Calculated properties

Formula	System	Method	Remark	Result
clean (111) surface of copper	Br atom (bonded to Al, and to 2 Cu of the surface) of intact adsorbed AlBr3, areal coverage of 1.14 per square nanometer	r2SCAN ΔSCF on r2SCAN+rVV10 geometries	its lab check passed, but had no case like this	Br 3d5/2 core-level binding energy (CLBE, Fermi-level reference, aligned to one measured peak) 69.00 eV
Ru(0001) slab with H adatoms in threefold fcc sites at full monolayer coverage	Br atom (bonded to 3 Ru of the surface) of reacted Br2 (split into 2 × Br (on Ru)), areal coverage of 0.99 per square nanometer	RPBE ΔSCF on r2SCAN+rVV10 geometries	other products may be lower	Br 3d5/2 core-level binding energy (CLBE, Fermi-level reference, aligned to one measured peak) 69.10 eV
clean (111) surface of rhodium	Br atom (bonded to 3 Rh of the surface; one of 2 alike) of reacted Br2 (split into 2 × Br (on Rh)), areal coverage of 1.01 per square nanometer	PBEsol ΔSCF on r2SCAN+rVV10 geometries	other products may be lower	Br 3d5/2 core-level binding energy (CLBE, Fermi-level reference, aligned to one measured peak) 69.15 eV
amorphous Al2O3 with 7.2 OH per nm²	Br atom (bonded to Hf, and to Al of the surface) of intact adsorbed HfBr4, coverage 0.90 per nm²	HSE06 ΔSCF on r2SCAN+rVV10 geometries	its lab check passed, but had no case like this; one small patch, and a learned potential made the glass; the surface is metastable, as it has a lower form; a bond of the surface opens	Br 3d5/2 XPS peak position on a binding-energy scale zeroed at the adsorbate-free surface's vacuum level and calibrated with one measured line 73.83 eV
aminated m-HfO2(001) surface with bridging NH2 and bridging OH coverages of 3.8 and 3.8 nm⁻², respectively	Br atom (bonded to Hf of the surface; accepting an H bond from N, accepting 2 H bonds from O) of reacted HBr (split into Br (on Hf) and H (on O)), areal coverage of 0.95 per square nanometer	r2SCAN ΔSCF on r2SCAN+rVV10 geometries	its lab check passed, but had no case like this; the surface is metastable, as it has a lower form; other products may be lower	Br 3d5/2 XPS peak position on a binding-energy scale zeroed at the adsorbate-free surface's vacuum level and calibrated with one measured line 72.84 eV
bare RuAl(110)	Br atom (bonded to 2 Ru of the surface) of adsorbed atomic Br, coverage 1.00 per nm²	PBEsol ΔSCF on r2SCAN+rVV10 geometries	its lab check passed, but had no case like this	Br 3d5/2 core-level binding energy (CLBE, Fermi-level reference, aligned to one measured peak) 68.98 eV
α-cristobalite SiO2(101) with 4.9 single silanols per nm²	Br atom (bonded to Al; accepting an H bond from O; one of 2 alike) of intact adsorbed AlBr3, coverage 0.61 per nm²	r2SCAN ΔSCF on r2SCAN+rVV10 geometries	its lab check passed, but had no case like this	Br 3d5/2 XPS peak position on a binding-energy scale zeroed at the adsorbate-free surface's vacuum level and calibrated with one measured line 75.19 eV
bare Si(100) slab with p(2×2) dimer buckling	Br atom (bonded to Si of the surface) of reacted SiBr4 (split into Br3Si (on Si) and Br (on Si)), areal coverage of 0.85 per square nanometer	HSE06 ΔSCF on r2SCAN+rVV10 geometries	its lab check passed, but had no case like this; other products may be lower	Br 3d5/2 XPS peak position on a binding-energy scale zeroed at the adsorbate-free surface's vacuum level and calibrated with one measured line 74.12 eV
clean (010) face of orthorhombic NiSi (Pnma, shortest axis b)	Br atom (bonded to Si, and to Ni of the surface) of intact adsorbed SiBr4, areal coverage of 0.89 per square nanometer	r2SCAN ΔSCF on r2SCAN+rVV10 geometries	its lab check passed, but had no case like this; the thin slab distorts; the surface is metastable, as it has a lower form; at best metastable, as a reacted form is lower	Br 3d5/2 core-level binding energy (CLBE, Fermi-level reference, aligned to one measured peak) 70.53 eV
gaseous tantalum pentabromide (TaBr5)	Br atom (bonded to Ta; Br-Ta 2.42 Å; one of 3 alike), molecule in vacuo	HSE06 ΔSCF on r2SCAN+rVV10 geometries	its lab check passed, but lacked some of these elements	bromine 3d5/2 ionisation energy referred to the vacuum level and calibrated against one measured line 76.21 eV; Br 3d5/2 binding energy shift relative to Br bonded to H in gas-phase HBr -1.15 eV
(0001) surface of β-Si3N4 with NH2 and NH coverages of 6.0 and 6.0 nm⁻²	Br atom (no bond to the surface; accepting 4 H bonds from N) of reacted HBr (split into Br (with no bond to the surface) and H (on N)), areal coverage of 0.67 per square nanometer	PBEsol ΔSCF on r2SCAN+rVV10 geometries	its lab check passed, but had no case like this; other products may be lower	Br 3d5/2 XPS peak position on a binding-energy scale zeroed at the adsorbate-free surface's vacuum level and calibrated with one measured line 71.32 eV
bare (001) surface of C54-TiSi2	Br atom (bonded to Ti of the surface) of reacted HBr (split into Br (on Ti) and H (on Si and Ti)), areal coverage of 0.64 per square nanometer	RPBE ΔSCF on r2SCAN+rVV10 geometries	its lab check passed, but had no case like this; the thin slab distorts; the surface is metastable, as it has a lower form; other products may be lower	Br 3d5/2 core-level binding energy (CLBE, Fermi-level reference, aligned to one measured peak) 68.56 eV
hydrogen-passivated Si0.5Ge0.5(100)-2×1 surface (one H on each dimer atom)	Br atom (bonded to Ge of the surface) of reacted Br2 (split into Br (on Ge) and Br (on Si)), areal coverage of 0.82 per square nanometer	HSE06 ΔSCF on r2SCAN+rVV10 geometries	its lab check passed, but had no case like this; one random arrangement of the alloy; other products may be lower	Br 3d5/2 XPS peak position on a binding-energy scale zeroed at the adsorbate-free surface's vacuum level and calibrated with one measured line 73.52 eV
gaseous dibromosilane (SiH2Br2)	Br atom (bonded to Si; one of 2 alike), molecule in vacuo	HSE06 ΔSCF on r2SCAN+rVV10 geometries	-	bromine 3d5/2 ionisation energy referred to the vacuum level and calibrated against one measured line 76.45 eV; Br 3d5/2 binding energy shift relative to Br bonded to H in gas-phase HBr -0.91 eV
clean (110) surface of tungsten	Br atom (bonded to Hf, and to 2 W of the surface; one of 2 alike) of intact adsorbed HfBr4, areal coverage of 0.88 per square nanometer	r2SCAN ΔSCF on r2SCAN+rVV10 geometries	its lab check passed, but had no case like this; at best metastable, as a reacted form is lower	Br 3d5/2 core-level binding energy (CLBE, Fermi-level reference, aligned to one measured peak) 69.76 eV
bare NiAl(110)	Br atom (bonded to Al and 2 Ni of the surface) of adsorbed atomic Br, coverage 1.08 per nm²	RPBE ΔSCF on r2SCAN+rVV10 geometries	its lab check passed, but had no case like this	Br 3d5/2 core-level binding energy (CLBE, Fermi-level reference, aligned to one measured peak) 69.30 eV
bare Mo(110)	Br atom (bonded to 3 Mo of the surface) of reacted HBr (split into Br (on Mo) and H (on Mo)), coverage 0.89 per nm²	RPBE ΔSCF on r2SCAN+rVV10 geometries	other products may be lower	Br 3d5/2 core-level binding energy (CLBE, Fermi-level reference, aligned to one measured peak) 69.76 eV
gaseous bromine trifluoride (BrF3)	Br atom (bonded to 3 F), molecule in vacuo	r2SCAN ΔSCF on r2SCAN+rVV10 geometries	-	bromine 3d5/2 ionisation energy referred to the vacuum level and calibrated against one measured line 82.06 eV; Br 3d5/2 binding energy shift relative to Br bonded to H in gas-phase HBr 4.70 eV; Br 3d5/2 BE shift, initial-state part (reference: Br bonded to H in gas-phase HBr) 5.00 eV; final-state relaxation contribution to the Br 3d5/2 chemical shift from bromine bonded to hydrogen in the free HBr molecule -0.30 eV
AlN(0001), with NH2 on three in four of the top Al atoms and NH3 on the rest	Br atom (no bond to the surface; accepting 3 H bonds from N) of reacted HBr (split into Br (with no bond to the surface) and H (on N)), coverage 1.00 per nm²	r2SCAN ΔSCF on r2SCAN+rVV10 geometries	its lab check passed, but had no case like this; the slab has an unscreened polarization field; the slab's own field lowers the top's lines by roughly 0.55 eV against the substrate's; other products may be lower	Br 3d5/2 XPS peak position on a binding-energy scale zeroed at the adsorbate-free surface's vacuum level and calibrated with one measured line 71.16 eV
gaseous bromine (Br2)	Br atom (bonded to Br; one of 2 alike), isolated molecule	r2SCAN ΔSCF on r2SCAN+rVV10 geometries	-	bromine 3d5/2 ionisation energy referred to the vacuum level and calibrated against one measured line 77.47 eV; Br 3d5/2 binding energy shift relative to Br bonded to H in gas-phase HBr 0.11 eV; Br 3d5/2 BE shift, initial-state part (reference: Br bonded to H in gas-phase HBr) 0.83 eV; final-state relaxation contribution to the Br 3d5/2 chemical shift from bromine bonded to hydrogen in the free HBr molecule -0.72 eV
hydroxylated wurtzite ZnO(0001), with 5.6 bridging OH per nm²	Br atom (bonded to 2 Zn of the surface; accepting an H bond from O) of reacted HBr (split into Br (on Zn) and H (on O)), coverage 0.92 per nm²	HSE06 ΔSCF on r2SCAN+rVV10 geometries	its lab check passed, but had no case like this; the slab has an unscreened polarization field; the slab's own field lowers the top's lines by roughly 0.2 eV against the substrate's; other products may be lower	Br 3d5/2 XPS peak position on a binding-energy scale zeroed at the adsorbate-free surface's vacuum level and calibrated with one measured line 72.30 eV
bare Al(111)	Br atom (bonded to Al of the surface) of reacted HBr (split into Br (on Al) and H (on Al)), coverage 0.91 per nm²	RPBE ΔSCF on r2SCAN+rVV10 geometries	its lab check passed, but had no case like this; other products may be lower	Br 3d5/2 core-level binding energy (CLBE, Fermi-level reference, aligned to one measured peak) 68.47 eV
Ir(111) with one fcc-bound O atom per four top-layer Ir atoms (2×2 periodicity)	Br atom (bonded to Ir of the surface; one of 2 alike) of reacted Br2 (split into 2 × Br (on Ir)), areal coverage of 0.98 per square nanometer	PBEsol ΔSCF on r2SCAN+rVV10 geometries	other products may be lower	Br 3d5/2 core-level binding energy (CLBE, Fermi-level reference, aligned to one measured peak) 67.50 eV